Computed values

crystal	space group	system	method	density of states within about 0.2 eV of the Fermi level [states/eV per atom]
ZrTiN2 (zirconium titanium nitride)	P4/mmm	(110) slab, 6.6 Å thin film	DFT-PBEsol	0.422
tetragonal tungsten disilicide	-	(001) slab, 15.6 Å thin film	DFT-PBEsol	0.376